## Zr2Ge (P4/nmm)
r2SCAN meta-GGA results
density of states within about 0.2 eV of the Fermi energy: 0.635 states/eV per atom

## L10 CoNi (110) surface (P4/mmm), 10.3 Å thick film
TM results
magnetization M: 1.26 μB/atom